Calculated properties

Co2NiAgAl4 (C2/m), Zn substituting for Co, 1 in 8
functional: r²SCAN
average DOS within approximately ±0.4 eV of the Fermi level: 0.313 states/eV per atom
spin polarization near the Fermi level: -11.87 %
total magnetic moment per cell: 6.184 Bohr magnetons
largest atomic spin magnetic moment: 1.031 Bohr magnetons

CdS (cadmium sulfide) (R3m), neutral Va_S center (site 3 of 4), 32-atom simulation cell
functional: optB86b-vdW
calculated widest band gap in the vicinity of the Fermi level: 1.282 eV
calculated gap between the highest occupied and lowest unoccupied levels: 1.282 eV
observed: undoped CdS (phase not stated): band gap = 2.4 eV (direct, bulk)

NiRh₂Zn₃ (P3̄m1), (101̄0) slab, d_slab = 10.8 Å
functional: GGA-PBEsol
E_vac − EF: 4.68 eV

As₂O₈SrZr (C2/m), Ge_As center, 1 of 6 replaced
functional: GGA-PBEsol
total magnetic moment per cell: 1 Bohr magnetons
largest atomic spin magnetic moment: 0.486 Bohr magnetons

In₃Pd₂ (P3̄m1), Nb_Pd center, x_Nb = 5.56%
functional: r2SCAN+D3(BJ)
average DOS within approximately ±0.4 eV of the Fermi level: 0.323 states/eV per atom

AgAu (P6̄m2)
functional: PET-MAD-S 1.6 (machine-learned potential)
E_f: -0.03 eV per atom
observed: Ag0.5Au0.5 (alloy, Fm-3m): formation enthalpy = -0.95 kcal/mol, or -0.0412 eV/atom (solid solution)

InMgN₂Ti₄ (P6̄m2)
functional: PBEsol+DMFT
maximum PM-phase persistent d-shell moment: 0.138 Bohr magnetons
largest unscreened (instantaneous) d-shell local moment: 1.588 Bohr magnetons

AuCuSr₂ (P2₁/m), (010) slab, d_slab = 8.9 Å
functional: HSE
calculated band gap Eg: 0.00 eV

IrO₈V₂W (Imm2), (010) slab, d_slab = 9.9 Å
functional: r²SCAN
surface energy σ: 0.96 J/m^2

C₂MoTi (R3̄m)
functional: BEEF-vdW
average DOS within approximately ±0.2 eV of the Fermi level: 0.341 states/eV per atom
Fermi-surface average of vF: 5.116 10⁵ m/s

BiInNi₃ (P6̄m2), (112̄0) slab, d_slab = 6.4 Å
functional: LDA
average DOS within approximately ±0.2 eV of the Fermi level: 0.890 states/eV per atom

Al₃Cu₂Y (P6/mmm), Zn_Al center, 1 of 18 replaced
functional: r2SCAN+SOC
average DOS within approximately ±0.4 eV of the Fermi level: 0.243 states/eV per atom